Calculated properties

an O vacancy with added N near the interface of amorphous Al2O3 on amorphous InGaZn4O7, 6.4 Å into the amorphous InGaZn4O7 from interface 1 by r²SCAN (remark: one site in one model; shallow levels aren't counted; includes a wider rearrangement of the stack) -> stable charge with the Fermi level at the VBM of amorphous InGaZn4O7 3 e, stable charge with the Fermi level at the CBM of amorphous InGaZn4O7 -1 e